Computed values

With HSE06-D3(BJ)//r2SCAN+rVV10, we obtain for HfCl4 adsorbed on a full inhibitor layer of butyl(dimethylamino)dimethylsilane (bound by SiMe2(nBu)(NMe2) + H* → SiC6H15* + C2H7N; 2.1 per nm²), less one molecule per cell, on amorphous SiO2 surface bearing 4.1 OH groups per nm² (surface cell area 1.45 nm²) (remark: not checked against measurements; one patch of a glass that a learned potential made; the slab has a lower form) a non-dissociative adsorption energy (negative if bound) of -1.06 eV.

With r²SCAN, we obtain for a Zn atom (bonded to 4 O; 3.46 Å from the defect) at an O vacancy holding two H (charge +2; as one H on metal and a hydroxyl; the missing O was bonded to 3 In; nearest metals In at 2.0 Å, In at 2.1 Å, In at 2.3 Å, Zn at 3.1 Å and In at 3.2 Å) in amorphous InGaZnO4 (a-InGaZnO4) (remark: such values missed their lab check; a learned potential made the glass) a ⁶⁷Zn quadrupolar coupling constant C_Q of 23.9 MHz and an asymmetry parameter η of the electric field gradient tensor of 0.67.

With PBEsol on r2SCAN geometries, we obtain for a neutral Mo vacancy in Mo2C [Pbcn] (remark: not checked against measurements) a formation energy relative to bulk Mo of 2.93 eV.

With r2SCAN on r2SCAN+rVV10 geometries, we obtain for reacted TiCl4 (split into Cl2Ti (on Mo and O) and 2 × Cl (on Mo)) on half-monolayer (2×1) phase of O in triply coordinated sites on Mo(110) (adsorbed at an areal density of 0.89/nm²) (remark: other products may be lower) a Φ_(surface+adsorbate) of 5.36 eV.

Calculations on the arsenic–vacancy pair (E center) (As_Si–Va_Si) in diamond cubic elemental silicon [Fd-3m] (total magnetic moment 0 μB for q = +1 and 1 μB for q = 0) with HSE (remark: such values missed their lab check) yield an energy released on relaxing charge state +1 from the equilibrium geometry of charge state 0 to its own of 0.13 eV, a S (q = +1, from the q = 0 geometry) of 6.7, an effective phonon energy ħΩ in charge state +1, along the +1/0 configuration coordinate of 20 meV, an energy released on relaxing charge state 0 from the equilibrium geometry of charge state +1 to its own of 0.15 eV, a S (q = 0, from the q = +1 geometry) of 7.0 and an effective phonon energy ħΩ in charge state 0, along the +1/0 configuration coordinate of 22 meV.

Calculations on the reaction Ru(cymene)(chd)* + O* → Ru(cyclo[CH2CHCHCHCHCH])(cymene)* + OH* on Ru(0001) (chd: 1,3-cyclohexadiene, cymene: p-cymene) with rev-vdW-DF2 yield a transition-state C–H bond length for the bond being broken of 1.62 Å, a H···O distance in the TS geometry (bond making) of 1.07 Å, an imaginary frequency of the transition state (magnitude, rigid slab) of 351 cm^-1, a net Bader charge of the adsorbate at the transition state of -0.44 e and a ZPE correction to the forward barrier of -0.07 eV.

With B2GP-PLYP-D3(BJ)//ωB97X-D3(BJ), we obtain for the gas-phase dissociative electron attachment e⁻ + MoCpH(CO) → MoCp(CO) + H⁻ (remark: not checked against measurements; a ground state's spin is unsure; spin-contaminated) a 0 K thermochemical limit for the reaction of 2.18 eV.

Calculations on an O atom (neighbours Ga at 1.85 Å (which has 4 O), Ga at 1.88 Å (5 O), Ga at 1.93 Å (3 O); 3.13 Å from the defect) at an O vacancy holding one H (charge 0; as H on metal; the missing O was bonded to 3 Ga; nearest metals Ga at 1.8 Å, Ga at 2.2 Å, Ga at 2.2 Å, Ga at 3.0 Å and Ga at 3.2 Å) in amorphous Ga2O3 (a-Ga2O3) with r²SCAN (remark: not checked against measurements; a learned potential made the glass; this form is never the stable one in HSE06) yield a ¹⁷O a_iso of -97.0 MHz, a smallest-magnitude principal value of the ¹⁷O hyperfine tensor of -84.0 MHz, a principal ¹⁷O HFCC (middle in magnitude) of -84.0 MHz and a ¹⁷O hyperfine tensor eigenvalue of greatest magnitude of -123 MHz.

Calculations on the indium interstitial in alpha-aluminium oxide (at the global minimum of its migration energy profile) with HSE (remark: a rival form or path lies close; not checked against measurements) yield a lowest of the three principal elastic dipole components, charge +1, Fermi level pinned to the VBM (positive = lattice dilation) of 37.4 eV, an intermediate principal value of the elastic dipole tensor (positive = expansive) for charge state +1, Fermi level at the VBM of 41.9 eV and a maximum eigenvalue of the elastic dipole tensor Pij for q = +1 and EF = E_VBM (positive = expansive) of 56.1 eV.

With r2SCAN+rVV10, we obtain for the reaction GaH(g) + H* → GaH2* (insertion in a surface bond) at a surface Ga atom on hydrogen-covered GaN(0001) (0.75 ML H coverage, 1.05 nm² surface cell) a Bader charge of the reacting H atom at the transition state of -0.31 e.

With RPBE, we obtain for cubic iridium [Fm-3m] (stretched along [100], otherwise unconstrained) (remark: not checked against measurements; in r2SCAN an instability sets in before the peak) an engineering strain corresponding to the ideal tensile strength of 22.5 %.

Calculations on the isolated neutral Al–Mn diatomic system (sign convention: + for a positive Mn end, state: lowest found) with scalar-relativistic r2SCAN yield a dipole at 1.6 Å internuclear separation of 0.54 D, a dipole at 1.8 Å internuclear separation of 0.88 D, a dipole at 2 Å internuclear separation of 1.19 D and a dipole at 2.2 Å internuclear separation of 1.50 D.